DFT (PBEsol) gives InNbF$_6$ [Fm$\bar{3}$m] a static dielectric constant ε$_0$ of 8.6.

WC gives NbCd2Ag [P4/mmm] an E$_f$ of 0.04 eV per atom.

HSE06 hybrid DFT gives LuCoC$_2$ [Amm2] (remark: doubtful) a mean Fermi speed of 2.600 10⁵ m/s.

PET-OMat-S (machine-learned potential) gives Ca$_2$Zn$_3$CdGa$_2$Al$_2$ [C2] a Hill shear modulus of 27.85 GPa, a Young's modulus (Voigt–Reuss–Hill average) of 71.01 GPa, a highest phonon frequency at q = 0 for the cell used in the calculation of 263.0 1/cm, an energy of mixing ΔE$_{mix}$ (reference states: CaZn$_2$GaAl and CaCd$_2$GaAl, both in space group Imm2) of 11.46 meV per atom, a ν$_{VRH}$ of 0.275 and a longitudinal acoustic velocity (polycrystalline average) of 4.355 km s⁻¹.

PET-OMAD-S (machine-learned potential) gives MgGa2Ge [P4/mmm] (remark: without LO-TO splitting) a maximum zone-center phonon frequency (no LO-TO splitting) of 222 1/cm.

HSE06 hybrid DFT gives Cs$_2$SnHgBr$_6$ [R$\bar{3}$] (biaxial ε$_∥$ = +1.2%, (0001) plane) a calculated band gap of 0.88 eV.

r2SCAN meta-GGA predicts that W$_3$Ag [Immm] has a λ$_{ep}$ of 0.578 and an electronic mean free path at T = 300 K of 4.248 nm.

r2SCAN meta-GGA predicts that In4PAsSb2 [R3m] (at 2 GPa) has a relative volume change of -3.548 %.